Simulation summary

compound	space group	system	method	remark	result
ThSi2-type YSi2	I41/amd	Zr substituting for Y, 1 in 10	AM05	doubtful: it includes the strain energy of another functional's geometry	substitution energy 0.79 eV
Y3Zn2Ga	P-3m1	(11-20) surface, 10.0 Å film	r2SCAN meta-GGA	-	work function 3.60 eV
AgSnMnTe3	P21/m	-	HISS	-	magnetic moment 0.67 μB per atom
titania-II	-	lanthanum at the titanium position, substituted fraction x = 1/8	r2SCAN meta-GGA	doubtful	substitution energy 2.84 eV